First-principles data

The removal of one surface atom as SiCl2(g) on OH/H-terminated Si(100)-(2×1), one OH and one H per dimer with the OH all on one side of the row, with 1.7 OH per nm² replaced by Cl (simulation cell with a 1.18 nm² cross-section parallel to the surface) was studied in RPBE//r2SCAN+rVV10 (remark: not checked against measurements; an upper bound), where its removal energy at the easiest site found, with any ligands taken from the surface equals 4.87 eV.

The reaction Si-O + HBr → Si-Br + H-O of one molecule with one Si-O bond in Si2N2O in non-crystalline form (for one representative 1.6 Å Si–O bond, attacked Si coordinated by 3 O and 1 N, leaving O by 2 Si, Si–O–Si angle 145°) was studied in r2SCAN on r2SCAN+rVV10 geometries (remark: barely checked against measurements; a learned potential made the glass; other bonds change too; probably about 0.2 eV too low, to judge by coupled cluster on molecules; the attacked bond doesn't fully break), where its saddle-point energy (isolated molecule + pristine glass taken as zero) equals 4.31 eV and its energy barrier relative to the most stable pre-reaction complex at the bond equals 1.01 eV.

Within r2SCAN + Boltzmann transport with a constant mean free path, bcc V (geometry optimized at the r²SCAN level) (remark: this method missed its lab check) is found to have an apparent Hall density at T = 295 K based on the magnitude of the average RH of 9.01 ×10²² cm⁻³ and a Hall mobility per nm of mean free path at 295 K of 1.96 cm²/(V s).

the gas-phase dissociative electron attachment e⁻ + SH(OiPr) → S(OiPr) + H⁻ was studied in r2SCAN-D4//ωB97X-D3(BJ) (remark: not checked against measurements), where its thermodynamic threshold energy at 0 K equals 2.42 eV.

anatase-phase TiO2 with 2 Al substituted for Ti and 1 O atom removed in a cell of 8 formula units (lowest arrangement found, (001) film at +2% biaxial strain, space group P-1) was studied in r2SCAN+rVV10 (remark: not checked against measurements), where its relative contribution of O orbitals to the VB edge equals 0.95, its relative contribution of Ti orbitals to the VB edge equals 0.05 and its Ti character of the CBM equals 0.96.

TiNiAs (titanium nickel arsenide) (Pnma) (relaxed using the r2SCAN functional, b the shortest axis and c the longest) was studied in LAK, where its Sharvin conductance per unit area through the (111) plane equals 0.333 ×10¹⁵ S/m².

Within HSE06 on r2SCAN geometries, an O atom (bonded to 2 Ga and 1 Zn; 3.23 Å from the defect) at an O vacancy (charge 0; the missing O was bonded to 1 In, 1 Ga and 2 Zn; nearest metals Ga at 1.5 Å, Zn at 1.5 Å, Zn at 2.3 Å, In at 2.7 Å and Ga at 3.4 Å) in In-Ga-Zn oxide (amorphous, 1:3:2 metal atomic ratio) (remark: such values missed their lab check; a learned potential made the glass) is found to have a ¹⁷O NMR quadrupolar coupling parameter C_Q of 4.57 MHz.

Within r2SCAN+rVV10, cerium-doped Hf0.5Zr0.5O2 in the polar Pca2_1 phase, Ce on 12.5% of cation sites ((001) film, in-plane biaxial strain +2%, a single quasi-random Hf14Zr14Ce4O64 configuration) (remark: not checked against measurements) is found to have a direction-averaged clamped-strain static permittivity of 28.1, a low-frequency dielectric constant along the growth direction at constant strain of 29.8, a direction-averaged optical permittivity of 5.17, a static dielectric constant along the long a axis at fixed strain of 23.4, a static relative permittivity εr along the b axis at constant strain of 31.2 and an εc at fixed strain (static, polar axis) of 29.8.

Within ωB97M-V/SMD//B3LYP-D4 with no outer waters, [MoO2(C6H5O2)2] in aqueous solution (distorted octahedral, singlet, ligand bound by 2 phenolic O and 2 phenolic OH, protonated at coordinated phenolic O ×2; ligand, in any protonation state: catecholate) is found to have a Wiberg bond order from Mo to the ligand's phenolic O of 0.67, a Wiberg bond order from Mo to the ligand's phenolic OH of 0.16 and a Wiberg bond index (WBI) of the Mo–oxo bond of 1.74.

Within r2SCAN+rVV10//rev-vdW-DF2, the reaction CH3CCHC(CH2)O* → CH3CCHC(CH)O* + H* on Mo(321) (remark: the same calculation in rev-vdW-DF2 missed its lab check) is found to have an activation barrier relative to the adsorbed reactant of 0.82 eV.

A Mo atom (bonded to 10 Mo at 2.63 to 3.14 Å and 2 Al at 2.88 to 3.00 Å; in the electrode's outer plane) in a stack of amorphous Al2O3 MIM capacitor with Mo(110) electrodes was studied in LAK ΔSCF on r2SCAN geometries (remark: atoms' shifts narrowly missed their lab check; one small model of the interface; the stack has a lower, rebuilt form), where its Mo 3d5/2 CEBE (zero at EF, scale calibrated to one measured line) equals 227.95 eV and its Mo 3d BE shift vs. the electrode-interior average equals -0.17 eV.

Within r2SCAN+rVV10//rev-vdW-DF2, Al(CH3CH(CH2)CH3)2Cl adsorbed on a (110)-oriented, aluminum-terminated Al3Ta substrate (remark: the same calculation in rev-vdW-DF2 missed its lab check; a pose with a barely broken bond is lower; some starts fell apart, so it may be short-lived) is found to have a binding energy to the surface (negative if bound) of -1.89 eV and a formation energy taking Al(s), CH4(g), HCl(g) and H2(g) as the reference states of 2.73 eV.